crystal; system; method; remark; density of electronic states g(E) within roughly 0.4 eV on either side of the Fermi level [states/eV per atom]
L12 PtAu3; Ni substituting for Pt (Ni_{Pt}), 1 out of 8; DFT-LDA; doubtful; 0.478